At the LAK with a full core hole on r²SCAN geometries level, an O atom (neighbours Ga at 1.91 Å (which has 5 O), Zn at 2.01 Å (4 O), In at 2.17 Å (5 O), In at 2.21 Å (5 O); 2.6 Å from the defect) at an O vacancy (charge +2; the missing O was bonded to 2 In, 1 Ga and 1 Zn; nearest metals In at 2.3 Å, Zn at 2.4 Å, In at 2.5 Å, Ga at 2.8 Å and Zn at 3.3 Å) in amorphous InGaZnO4 (1 eV broadening, energy scale calibrated to ZnO's measured peak) (remark: not checked against measurements; a learned potential made the glass) shows a peak cross-section of the O K-edge absorption (1st of 2 peaks) of 1.30 Mb and a peak cross-section of the O K-edge absorption (2nd of 2 peaks) of 0.73 Mb.
According to r²SCAN with a full core hole, an O atom (neighbours In at 2.11 Å (which has 6 O), In at 2.12 Å (6 O), In at 2.14 Å (5 O), In at 2.32 Å (6 O); 3.54 Å from the defect) at an O vacancy (charge +2; the missing O was bonded to 3 In; nearest metals In at 1.9 Å, In at 2.2 Å, In at 2.6 Å, In at 3.5 Å and In at 3.7 Å) in amorphous In-Ga-Zn-O (In:Ga:Zn = 10:1:1) (1 eV broadening, energy scale calibrated to ZnO's measured peak) (remark: not checked against measurements; a learned potential made the glass; the structure isn't a minimum in HSE06; includes a lasting rearrangement of the glass) has a peak cross-section of the O K-edge absorption (1st of 2 peaks) of 1.21 Mb and a peak cross-section of the O K-edge absorption (2nd of 2 peaks) of 0.93 Mb.
According to r²SCAN with a full core hole, an O atom (of a hydroxyl; neighbours Ga at 1.94 Å (which has 5 O), Zn at 2.03 Å (4 O); H at 0.968 Å; 0.97 Å from the defect) at interstitial H (charge +1; as a hydroxyl; nearest metals Ga at 2.5 Å, Zn at 2.5 Å, Zn at 2.6 Å, Zn at 2.7 Å and In at 2.8 Å) in amorphous In-Ga-Zn-O (In:Ga:Zn = 1:1:4) (1 eV broadening, energy scale calibrated to ZnO's measured peak) (remark: not checked against measurements; a learned potential made the glass) has a peak cross-section of the O K-edge absorption (1st of 4 peaks) of 1.02 Mb, a peak cross-section of the O K-edge absorption (2nd of 4 peaks) of 1.20 Mb, a peak cross-section of the O K-edge absorption (3rd of 4 peaks) of 0.70 Mb and a peak cross-section of the O K-edge absorption (4th of 4 peaks) of 0.60 Mb.
At the r²SCAN with a full core hole level, an O atom (neighbours Zn at 1.94 Å (which has 4 O), Zn at 2.02 Å (5 O), Zn at 2.03 Å (4 O), Zn at 2.07 Å (4 O)) in amorphous In-Zn mixed oxide with a molar In-to-Zn ratio of 1:3 (defect-free, quenched sample 2, 1 eV broadening, energy scale calibrated to ZnO's measured peak) (remark: not checked against measurements; a learned potential made the glass) shows a peak cross-section of the O K-edge absorption (1st of 3 peaks) of 1.35 Mb, a peak cross-section of the O K-edge absorption (2nd of 3 peaks) of 0.43 Mb and a peak cross-section of the O K-edge absorption (3rd of 3 peaks) of 0.49 Mb.
According to LAK with a full core hole on r²SCAN geometries, an O atom (neighbours Ga at 2.05 Å (which has 5 O), Zn at 2.05 Å (4 O), In at 2.11 Å (5 O), In at 2.12 Å (5 O)) in amorphous In-Ga-Zn oxide (In:Ga:Zn = 3:1:1) (defect-free, quenched sample 3, 1 eV broadening, energy scale calibrated to ZnO's measured peak) (remark: not checked against measurements; a learned potential made the glass) has a peak cross-section of the O K-edge absorption (1st of 3 peaks) of 0.91 Mb, a peak cross-section of the O K-edge absorption (2nd of 3 peaks) of 0.89 Mb and a peak cross-section of the O K-edge absorption (3rd of 3 peaks) of 0.31 Mb.
At the r²SCAN with half a core hole level, an O atom (neighbours Ga at 1.84 Å (which has 4 O), In at 2.03 Å (5 O), In at 2.21 Å (6 O)) in amorphous In-Ga oxide (In:Ga = 1:1) (defect-free, quenched sample 2, rearranged to a lower form, 1 eV broadening, energy scale calibrated to ZnO's measured peak) (remark: not checked against measurements; a learned potential made the glass) shows a peak cross-section of the O K-edge absorption (1st of 3 peaks) of 1.13 Mb, a peak cross-section of the O K-edge absorption (2nd of 3 peaks) of 1.03 Mb and a peak cross-section of the O K-edge absorption (3rd of 3 peaks) of 0.51 Mb.
According to LAK with a full core hole on r²SCAN geometries, an O atom (neighbours In at 2.10 Å (which has 5 O), In at 2.12 Å (6 O), Zn at 2.13 Å (5 O), In at 2.14 Å (6 O)) in amorphous In-Ga-Zn-O (In:Ga:Zn = 5:1:3) (defect-free, quenched sample 4, 1 eV broadening, energy scale calibrated to ZnO's measured peak) (remark: not checked against measurements; a learned potential made the glass) has a peak cross-section of the O K-edge absorption (1st of 2 peaks) of 1.06 Mb and a peak cross-section of the O K-edge absorption (2nd of 2 peaks) of 0.79 Mb.
According to r²SCAN with a full core hole, an O atom (neighbours In at 2.17 Å (which has 6 O), In at 2.18 Å (5 O), In at 2.19 Å (5 O), In at 2.24 Å (6 O)) in amorphous In-Ga-Zn-O (In:Ga:Zn = 2:1:1) (defect-free, quenched sample 3, 1 eV broadening, energy scale calibrated to ZnO's measured peak) (remark: not checked against measurements; a learned potential made the glass) has a peak cross-section of the O K-edge absorption (1st of 5 peaks) of 0.88 Mb, a peak cross-section of the O K-edge absorption (2nd of 5 peaks) of 0.76 Mb, a peak cross-section of the O K-edge absorption (3rd of 5 peaks) of 0.84 Mb, a peak cross-section of the O K-edge absorption (4th of 5 peaks) of 0.34 Mb and a peak cross-section of the O K-edge absorption (5th of 5 peaks) of 0.34 Mb.
According to r²SCAN with a full core hole, an O atom (neighbours Zn at 2.06 Å (which has 4 O), In at 2.09 Å (4 O), In at 2.12 Å (5 O); 2.04 Å from the defect) at an O vacancy (charge +2; the missing O was bonded to 4 In; nearest metals In at 1.8 Å, In at 2.2 Å, In at 2.2 Å, In at 2.8 Å and In at 3.6 Å) in amorphous In-Ga-Zn oxide (In:Ga:Zn = 5:1:6) (1 eV broadening, energy scale calibrated to ZnO's measured peak) (remark: not checked against measurements; a learned potential made the glass; includes a lasting rearrangement of the glass) has a peak cross-section of the O K-edge absorption (1st of 3 peaks) of 0.95 Mb, a peak cross-section of the O K-edge absorption (2nd of 3 peaks) of 0.55 Mb and a peak cross-section of the O K-edge absorption (3rd of 3 peaks) of 0.55 Mb.